HISS predicts that N_O near the a-Al2O3/bixbyite In2O3(001) interface (site in bixbyite In2O3, depth 7.2 Å, origin at interface 1) (remark: one site in one model; the same calculation in HSE06 missed its lab check) has a transition level above valence band of bixbyite In2O3 (+2/0) of 2.07 eV and a transition level above valence band of bixbyite In2O3 (0/-1) of 2.54 eV.